Computed values

r²SCAN+rVV10 gives a neutral interstitial helium atom in 3C-silicon carbide (simulation box of 54 atoms) a computed maximum bandgap in the neighbourhood of the Fermi energy of 1.862 eV and a computed HOMO-LUMO gap of 1.862 eV. Experimentally, undoped SiC (3C, F-43m) has a band gap of 2.23 eV (300 K).
HSE06@PBE gives α-cristobalite silicon dioxide (P4<sub>1</sub>2<sub>1</sub>2, tetragonal) a computed maximum bandgap in the neighbourhood of the Fermi energy of 7.406 eV and a computed HOMO-LUMO gap of 7.406 eV. In experiments on SiO2 (phase not stated), the band gap is 9.0 eV (indirect).